Calculated properties

1. Ru2Al3 (space group I4/mmm), (101) top surface, current along [010], single crystal with fully diffuse surfaces: r2SCAN + a Boltzmann size-effect model (remark: not checked against measurements; its bulk resistivity comes from a calculation that missed its lab check) resistivity at 295 K for a film thickness of 5 nm 15.0 μΩ cm, resistivity at 295 K for a film thickness of 10 nm 11.0 μΩ cm, resistivity at 295 K for a film thickness of 20 nm 8.68 μΩ cm
2. OH-terminated bixbyite In2O3(111) with a bridging OH density of 3.4 nm⁻², C atom (in C2H5S; bonded to 3 H and C) of the adsorbed product of the step OH* + EtSH → SEt* + H2O, at a coverage of 0.56/nm²: r2SCAN+rVV10 (remark: the product may have lower forms) r(C-H) 1.09 angstrom, carbon–carbon bond length 1.52 angstrom, height relative to the topmost heavy atom of the surface before adsorption 2.4 angstrom
3. Ca2Hg (space group #62), crystal structure from r2SCAN, cell edges b, a, c in order of increasing length: HSE06 v_F (Fermi-surface average) 4.91 ×10⁵ m/s
4. amorphous InGaZnO4 with a low mass density of 4.75 g cm⁻³, O atom (bonded to 1 In, 1 Ga and 1 Zn; 2.72 Å from the defect) at an O vacancy (charge +2; the missing O was bonded to 1 In and 2 Ga; nearest metals In at 2.5 Å, Ga at 2.6 Å, Ga at 2.8 Å, Zn at 3.3 Å and Zn at 3.3 Å): r²SCAN (remark: not checked against measurements; a learned potential made the glass; without the cell's charged background, about 0.2 eV higher per unit of positive charge; with the core hole its sign may differ) initial-state O 1s core-level binding energy shift relative to the O average in the defect-free film 0.52 eV, O 1s binding energy shift without final-state effects, relative to the same atom in the absence of the defect 0.32 eV
5. bare TiN(100) surface, C atom (bonded to O and Mo, and to Ti of the surface) of intact adsorbed Mo(CO)6, at a coverage of 0.86/nm²: r2SCAN ΔSCF on r2SCAN+rVV10 geometries (remark: its lab check passed, but had no case like this) C 1s core-level binding energy relative to E_F (calibrated against one experimental peak) 284.58 eV
6. bare NiAl(110) surface, O atom (bonded to C, and to Al of the surface) of intact adsorbed EtCOOH, at a coverage of 1.08/nm²: r2SCAN+rVV10 r(O-C) 1.24 angstrom, bond length between adsorbate O and surface Al 1.92 angstrom, height relative to the topmost heavy atom of the surface before adsorption 2.1 angstrom
7. gas-phase ion-pair formation e⁻ + B(CH2SiMe3)Cl2 → BCl2⁻ + CH2SiMe3⁺ (rearranged) + e⁻: PBE0-D3(BJ)//ωB97X-D3(BJ) (remark: not checked against measurements) E_th (thermochemical, 0 K) 9.76 eV
8. the first intermediate in the aqueous cleavage of the Si-N bond of Si(NHSiH3)2(OH)-NHSiH3 (a cluster model of silicon nitride) by water (helped by NH3), 3 further explicit waters, etchant at 1 mol/L, associative path; at this point: adduct: B3LYP-D4/C-PCM distance between the central Si and the leaving N 1.743 angstrom
9. amorphous mixed oxide of indium, gallium and zinc in the atomic proportions 4:2:3, O atom (bonded to 2 In and 2 Zn; 2.87 Å from the defect) at an O vacancy holding one H (charge -1; as H on metal; the missing O was bonded to 3 In and 1 Zn; nearest metals In at 1.9 Å, In at 2.2 Å, In at 2.2 Å, In at 2.4 Å and Zn at 2.9 Å): HSE06 on r2SCAN geometries (remark: such values missed their lab check; a learned potential made the glass; it may ionize in a larger cell; metals trap two of the electrons, and in HSE06 such forms are almost never as stable as charge +1; the sign means little, as η is near 1) ¹⁷O quadrupole coupling constant (C_Q) -2.51 MHz
10. interstitial Al atom in densified a-SiO2, charge state +1, ground-state site in each structural model, averaged over models: r²SCAN (remark: the glass is a bond-switching model) Q_B(Al) 2.50 e, net magnetic moment (spin) 0 μ_B
11. gas-phase reaction HfCl3(NEtMe) → HfHCl3 + MeN=CHMe: CCSD(T)//PBE0-D3(BJ) (remark: not checked against measurements; the saddle lies below the separated products) ΔH^‡(298 K), single step 178.6 kJ/mol
12. vacant O site at the 180° domain wall lying in the (100) plane of the polar o-phase (Pca2₁) of ZrO2, 3-coordinate O site, defect at (0.25, 0.75, 0.25) of the nonpolar prototype cell, charge state +2, one per 51 Å² of a wall that preserves the tetragonal pattern and polar-layer registry and moves with each O staying in its cation tetrahedron: PBEsol on r2SCAN+rVV10 geometries (remark: not checked against measurements; depends on the cell's width) domain-wall motion barrier without the defect, for the same wall area 0.198 eV